When an Al_Fe center in intermetallic FeIr5 [P4/mmm] (1/8 substitution) is calculated with MACE-MPA-0 (machine-learned potential), the substitution energy is -1.29 eV. When a Pb_Sr center in strontium calcium indium nitride Sr2CaInN [P4/mmm] (1/16 substitution) is calculated with r2SCAN+SOC (remark: doubtful: it includes the strain energy of another functional's geometry), the substitution energy is 1.09 eV. We ran LDA on a Sb_Si center (4-fold site) in plutonium platinum silicide PuPt2Si2 [Cmme] (1/12 substitution) (remark: not the ground state; doubtful: it includes the strain energy of another functional's geometry) and found that its substitution energy is 1.62 eV. When a Pd_Ni center in intermetallic ErNi4Cd [F-43m] (1/16 substitution) is calculated with mBEEF (remark: doubtful: it includes the strain energy of another functional's geometry), the substitution energy is -0.49 eV.